crystal  space group  system  theory  remark  ⁵⁹Co NQCC [MHz]
hexagonal La2O3  -  cobalt-for-lanthanum substitution, charge +2, spin 3, about Cs symmetry, nucleus: Co with 4 O at 1.79 to 1.84 Å, part of the defect and with the most spin  r2SCAN on HSE06 geometries  not checked against measurements; a lower, rearranged state exists  70.0
C  Fd-3m  Co on C's site, charge -2, spin 3/2, about Td symmetry, nucleus: Co with 4 C at 1.78 Å, part of the defect and with the most spin  r2SCAN on HSE06 geometries  not checked against measurements  0.00
wurtzite AlN  P63mc  Co on Al's site, charge -2, spin 1, about C1 symmetry, nucleus: Co with 4 N at 2.06 to 2.14 Å, part of the defect and with the most spin  DD-PBE0 on HSE06 geometries  not checked against measurements  33.5